DFT results

Within optB88-vdW//r2SCAN+rVV10, the reaction O-H* + MoO2Cl2 → O-MoO2Cl* + HCl at a full inhibitor layer of butylphosphonic acid (bound by BuPO3H2 + OH* → PC4H10O3* + H2O; 0.7 per nm²) on methylated a-SiO$_2$ representing SiOCH, with surface densities of 2.8 nm⁻² for Si-CH$_3$ and 1.4 nm⁻² for OH (slab cell with a surface area of 1.45 nm²) (remark: not checked against measurements; one patch of a glass that a learned potential made; the separated products may be too high; the slab may have a lower form) is found to have a reaction energy between isolated reactants and isolated products of 0.37 eV.
Within harmonic transition-state theory on optB88-vdW//rev-vdW-DF2, splitting of chemisorbed SiHI into adsorbed SiH and an iodine adatom on Si-terminated TaSi$_2$(10-12) (remark: the same calculation in rev-vdW-DF2 missed its lab check on barriers; the surface itself rearranges) is found to have a common logarithm of the rate constant of the back reaction in s⁻¹ per site, at 300 °C and unit coverages of 3.8.
Te-doped Si (Fd-3m, 9.2×10²⁰ cm⁻³, 1.85 at.% substitutional Te) (neutral dopants in a periodic supercell, undoped r2SCAN lattice parameters, without SOC) was studied in LAK on r2SCAN geometries (remark: not checked against measurements), where its Fermi level referenced to the CBM in the charged, jellium-compensated undoped cell with as many conduction electrons equals 0.375 eV.
Within TASK, missing O atom near the interface of amorphous HfO$_2$ with amorphous In$_2$O$_3$ (at a depth of 6.5 Å in amorphous In$_2$O$_3$ from interface 2, 4-fold coordinated by In) (remark: one site in one model; one charge is only metastable; the glass itself may hold the carrier; not converged with the cell's size; a lower structure may be missing; the same calculation in HSE06 missed its lab check) is found to have a +2/+1 CTL referenced to the VBM of amorphous In$_2$O$_3$ of 2.55 eV.
the gas-phase reaction MoOF4 + Si(CH3)(OSiH3)3 → Mo(OSi(OSiH3)3)(CH3)F4 (second reactant: a molecular model of a methyl; surface modeled: a low-k organosilicate) was studied in r2SCAN-D4//ωB97X-D3(BJ) (remark: not checked against measurements), where its ΔH$_{rxn}$ at 298 K equals 10.7 kJ mol⁻¹.
Within optB88-vdW//rev-vdW-DF2, cyclo[C(C(C)(CH))CHCHC(CH$_2$)CHCH]_ad → cyclo[C(C(C)$_2$)CHCHC(CH$_2$)CHCH]_ad + H_ad on the (0001) surface of Ru (remark: the same calculation in rev-vdW-DF2 missed its lab check) is found to have an activation barrier relative to the adsorbed reactant of 0.54 eV.
the reaction tmeda* → CH3N(CH3)CH2CHN(CH3)CH3* + H* on Al/Ni-terminated NiAl(110) (tmeda: tetramethylethylenediamine) was studied in harmonic transition-state theory on optB88-vdW//rev-vdW-DF2 (remark: the same calculation in rev-vdW-DF2 missed its lab check on barriers), where its log10(k$_f$/s⁻¹) at 200 °C equals 0.9, its log10(k$_f$/s⁻¹) at 300 °C equals 3.1, its log10(k$_f$/s⁻¹) at 400 °C equals 4.6, its common logarithm of the rate constant of the back reaction in s⁻¹ per site, at 300 °C and unit coverages equals 5.0 and its log10 of the probability of reaction per surface impingement from the gas at 300 °C equals -2.8.
Within HSE06 on r2SCAN+rVV10 geometries, HfO$_2$ in the monoclinic P21/c phase (in-plane cell vectors of the polar phase's (111) plane scaled by 0% biaxial strain, own orientation of lowest energy) (remark: not checked against measurements; the monoclinic phase is strongly distorted) is found to have an energy relative to the polar orthorhombic Pca2_1 film of 9.7 meV per formula unit.
Within scalar-relativistic Hartree-Fock, an isolated system of one neutral nitrogen atom and one neutral scandium atom (lowest state found, referenced to the free atoms) (remark: not checked against measurements) is found to have a pair potential V(r) at r = 0.35 Å of 948.9 eV, a pair potential V(r) at r = 0.4 Å of 689.9 eV, a pair potential V(r) at r = 0.45 Å of 517.1 eV, a pair potential V(r) at r = 0.6 Å of 219.8 eV, a pair potential V(r) at r = 0.7 Å of 122.6 eV and a pair potential V(r) at r = 0.8 Å of 68.43 eV.
non-polar orthorhombic (Pbcn) HfO2 with Si on 12.5% of the cation sites, with the dopants filling adjacent cation planes in turn, normal to the polar phase's a axis (no external stress, supercell composition Hf$_{28}$Si$_4$O$_{64}$) was studied in r2SCAN (remark: not checked against measurements), where its smallest pseudocubic lattice constant equals 4.828 angstrom, its length of the middle pseudocubic axis equals 5.175 angstrom and its longest pseudocubic axis equals 5.627 angstrom.
MoCl5 adsorbed on a full inhibitor layer of diethyl sulfide (bound by Et2S → C2H5S* + C2H5*; 2.6 per nm²) on bare Mo(110) surface (slab cell with a surface area of 1.54 nm²) was studied in r2SCAN+rVV10 (remark: not checked against measurements; the inhibitors move aside, over an unknown barrier), where its molecular ΔE$_{ads}$ (negative for binding) equals -4.88 eV.
Within PBEsol + Landauer transport, the Si-rich antiphase boundary on (1 1 1) with displacement vector 1/2[1 0 0] in fluorite NiSi2 (remark: the same calculation in r2SCAN missed its lab check on pure metals' clean boundaries) is found to have a specific resistance (resistance × area) of 0.949 fΩ m², a mean reflection coefficient for electrons of 36.8 % and a Landauer conductance divided by cross-sectional area of 0.3881 ×10¹⁵ S/m².